DFT results

| compound | space group | functional | D(E) averaged from about 0.4 eV below to about 0.4 eV above E$_{F}$ [states/eV per atom] |
|---|---|---|---|
| Al$_{7}$Ni$_{5}$Rh$_{2}$ | P2/m | SOGGA | 0.438 |